Crystal	Symmetry	Functional	Result
YScMg4	Immm, no. 71	r2SCAN meta-GGA	states at the Fermi level per eV per atom of its element (Y 4d) 1.40; states at the Fermi level per eV per atom of its element (Sc 3d) 1.33
MgZr2Ag	P4mm, no. 99	r2SCAN meta-GGA	states at the Fermi level per eV per atom of its element (Zr 4d) 0.71; states at the Fermi level per eV per atom of its element (Ag 4d) 0.033
BaSrIr2N2	P-4m2, no. 115	r2SCAN meta-GGA	states at the Fermi level per eV per atom of its element (Ba 5d) 0.24; states at the Fermi level per eV per atom of its element (Sr 4d) 0.19; states at the Fermi level per eV per atom of its element (Ir 5d) 0.43; states at the Fermi level per eV per atom of its element (N 2p) 0.20
HfIrPdGa	F-43m	r2SCAN meta-GGA	states at the Fermi level per eV per atom of its element (Hf 5d) 0.47; states at the Fermi level per eV per atom of its element (Ir 5d) 0.53; states at the Fermi level per eV per atom of its element (Pd 4d) 0.34; states at the Fermi level per eV per atom of its element (Ga 4s) 0.049; states at the Fermi level per eV per atom of its element (Ga 4p) 0.41
Y3Ni2Cu9	Immm, no. 71	r2SCAN meta-GGA	states at the Fermi level per eV per atom of its element (Y 4d) 0.73; states at the Fermi level per eV per atom of its element (Ni 3d) 0.51; states at the Fermi level per eV per atom of its element (Cu 3d) 0.089
La2Pt4ZnAl3	P-4m2, no. 115	r2SCAN meta-GGA	states at the Fermi level per eV per atom of its element (La 5d) 1.19; states at the Fermi level per eV per atom of its element (La 4f) 0.13; states at the Fermi level per eV per atom of its element (Pt 5d) 0.33; states at the Fermi level per eV per atom of its element (Zn 3d) 0.015; states at the Fermi level per eV per atom of its element (Al 3p) 0.74
Y2CoC	Immm, no. 71	r2SCAN+rVV10	states at the Fermi level per eV per atom of its element (Y 4d) 0.56; states at the Fermi level per eV per atom of its element (Co 3d) 0.66; states at the Fermi level per eV per atom of its element (C 2p) 0.26
CrN	I41md	r2SCAN meta-GGA	states at the Fermi level per eV per atom of its element (Cr 3d) 0.38; states at the Fermi level per eV per atom of its element (N 2p) 0.052
CaPt2InGe	P4/nmm, no. 129	r2SCAN meta-GGA	states at the Fermi level per eV per atom of its element (Ca 3d) 0.38; states at the Fermi level per eV per atom of its element (Pt 5d) 0.36; states at the Fermi level per eV per atom of its element (In 5s) 0.063; states at the Fermi level per eV per atom of its element (In 5p) 0.54; states at the Fermi level per eV per atom of its element (Ge 4s) 0.045; states at the Fermi level per eV per atom of its element (Ge 4p) 0.46
Ca5Au12Al2	C2/m, no. 12	r2SCAN meta-GGA	states at the Fermi level per eV per atom of its element (Ca 3d) 0.33; states at the Fermi level per eV per atom of its element (Au 5d) 0.066; states at the Fermi level per eV per atom of its element (Al 3p) 0.41
Sc2Ir3Al	P6_3/mmc, no. 194	r2SCAN meta-GGA	states at the Fermi level per eV per atom of its element (Sc 3d) 0.26; states at the Fermi level per eV per atom of its element (Ir 5d) 0.41; states at the Fermi level per eV per atom of its element (Al 3p) 0.25
La2NiCu3Sb4	P-4m2	r2SCAN meta-GGA	states at the Fermi level per eV per atom of its element (La 5d) 0.20; states at the Fermi level per eV per atom of its element (La 4f) 0.10; states at the Fermi level per eV per atom of its element (Ni 3d) 0.30; states at the Fermi level per eV per atom of its element (Cu 3d) 0.063; states at the Fermi level per eV per atom of its element (Sb 5s) 0.028; states at the Fermi level per eV per atom of its element (Sb 5p) 0.24